Simulation summary

With r²SCAN, we obtain for the platinum nickel germanide Pt$_{2}$NiGe (Fmmm) an EFG V$_{zz}$ (Ni) of -4.59 ×10²¹ V/m², a η$_{Q}$(Ni) of 0.58, an unsigned quadrupole coupling constant (QCC) of Ni of 18.0 MHz, a highest Ni NQR frequency of 9.47 MHz, an EFG V$_{zz}$ (Ge) of -4.31 ×10²¹ V/m² and a η$_{Q}$(Ge) of 0.94.
Calculations on C$_{4}$H$_{12}$GaNO (P2$_{1}$/c) with r2SCAN+rVV10 yield an EFG V$_{zz}$ (N) of -9.45 ×10²¹ V/m², a η$_{Q}$(N) of 0.84, an unsigned quadrupole coupling constant (QCC) of N of 4.67 MHz, a highest N NQR frequency of 4.48 MHz, an EFG V$_{zz}$ (Ga) of -18.1 ×10²¹ V/m² and a η$_{Q}$(Ga) of 0.65.
Calculations on La3RhIn3Pb2 (P-62m) with r²SCAN yield an EFG V$_{zz}$ (La) of -2.29 ×10²¹ V/m², a η$_{Q}$(La) of 0.73, an unsigned quadrupole coupling constant (QCC) of La of 11.4 MHz, a highest La NQR frequency of 2.30 MHz, an EFG V$_{zz}$ (Rh) of 1.63 ×10²¹ V/m² and a η$_{Q}$(Rh) of 0.00.
Calculations on ziesite (copper divanadate) with r2SCAN+U yield an EFG V$_{zz}$ (Cu) of -17.4 ×10²¹ V/m², a η$_{Q}$(Cu) of 0.53, an unsigned quadrupole coupling constant (QCC) of Cu of 92.7 MHz, a highest Cu NQR frequency of 48.5 MHz, an EFG V$_{zz}$ (V) of 3.47 ×10²¹ V/m² and a η$_{Q}$(V) of 0.31.